Calculations on the (111) Zr2Co2SnTe surface (No. 122) (no spin) with r2SCAN+rVV10 (remark: may be polar) yield a specific surface energy of 2.11 J/m². Calculations on AlB (No. 166) with r2SCAN meta-GGA yield a formation energy per atom of 0.00 eV/atom. Calculations on CsRbAu2 (Fm-3m) with r2SCAN meta-GGA yield an atomic volume of 37.2 Å3/atom. With HSEsol, we obtain for Na2TlCl5 (Cmcm) an atomic volume of 29.1 Å3/atom.